{"compound": "AgCuSnTe3", "space_group": "P21/m", "method": "r2SCAN+rVV10", "Cu–Cu nearest-neighbor distance [Å]": 2.51, "shortest Cu–Te distance [Å]": 2.58, "shortest Ag–Te distance [Å]": 2.87, "shortest Cu–Sn distance [Å]": 2.98}